Calculated properties

Formula & System & Functional & Remark & Result \\
\hline
individual Ir ad-atom on Ir(111) whose topmost layer has one in four atoms replaced by Al & - & transition-state theory on r2SCAN+rVV10 & not checked against measurements; the added element's arrangement is assumed & k$_{hop}$ per path along the easiest direction (T = 25 °C) 4.8e+06 s⁻¹; k$_{hop}$ per path along the easiest direction (T = 100 °C) 6.8e+07 s⁻¹; k$_{hop}$ per path along the easiest direction (T = 250 °C) 1.4e+09 s⁻¹; k$_{hop}$ per path along the easiest direction (T = 400 °C) 7.3e+09 s⁻¹ \\
polar o-Hf$_{0.5}$Zr$_{0.5}$O$_2$ with 6.25% of the cations replaced by Gd and 1.56% of the O sites left vacant as compensation & Hf$_{15}$Zr$_{15}$Gd$_2$O$_{63}$ SQS (one configuration), (001) film, in-plane strain +2% biaxial, single domain, long axis labelled 1, polarization axis labelled 3 with its sense taken from the fluorite parent & DFT (PBEsol) & not checked against measurements & elastic stiffness constant C$_{44}$ 76 GPa; elastic stiffness constant C$_{55}$ 59 GPa; elastic stiffness constant C$_{66}$ 91 GPa \\
reaction CoI(CO)⁺(g) → Co(CO)⁺(g) + I(g) & - & ωB97M-V//ωB97X-D3(BJ) & not checked against measurements; a ground state's spin is unsure & D(0 K) 1.63 eV \\
tetragonal (P42/nmc) ZrO2 & clamped to the polar phase's (101) plane at +2% biaxial strain, in its own lowest orientation & r2SCAN+rVV10 & not checked against measurements & average ion-clamped dielectric constant ε$_∞$ 5.07 \\